{"formula": "monoclinic GaTe", "case": "Hg_{Ga} (site 1 of 3), 8.33% Hg doping", "xc": "r2SCAN+D3(BJ)", "a-axis lattice constant [angstrom]": 17.37, "length of lattice vector b [angstrom]": 4.121, "c-axis length [angstrom]": 10.61, "doped-site bond distance d_avg, averaged over the 4 nearest neighbours [angstrom]": 2.778, "atomic volume change ΔΩ/Ω0 [%]": 0.064}
{"formula": "LuScS₂Br₂", "case": "neutral v_{Lu} in a sheet, 36-atom supercell", "xc": "BEEF-vdW", "remark": "doubtful", "work function Φ [eV]": 7.10}
{"formula": "Ti4AuInC2", "sg": "P-6m2", "case": "(11-20) surface, 7.7 Å film", "xc": "HSE03", "work function Φ [eV]": 3.47}
{"formula": "IrZn₈", "case": "(100)-oriented slab, around 8 Å thick, {110} surface in the parent cubic setting, substitutional Hg on the outermost Zn sites", "xc": "HISS+SOC", "electronic density of states near the Fermi level (within about 0.2 eV) [states/eV per atom]": 0.254}
{"formula": "NiCo₂Se₄(010)", "sg": "C2/m, No. 12", "case": "7.1 Å thick layer", "xc": "r2SCAN", "remark": "doubtful: it includes the strain energy of another functional's geometry", "specific surface energy [J m⁻²]": 0.80}
{"formula": "La₂Rh₃GaSi₄", "sg": "P4̄m2, No. 115", "case": "neutral v_{Si} (site 1 of 3), 30-atom supercell", "xc": "r2SCAN", "electronic density of states near the Fermi level (within about 0.4 eV) [states/eV per atom]": 0.519}
{"formula": "Cd2SSe", "sg": "Pmmn", "case": "(100) surface, 9.7 Å film", "xc": "r2SCAN", "work function Φ [eV]": 5.09}
{"formula": "Sr₂Mg₃Ag₂", "sg": "C2/m, No. 12", "xc": "r2SCAN+rVV10", "electronic density of states near the Fermi level (within about 0.4 eV) [states/eV per atom]": 0.510}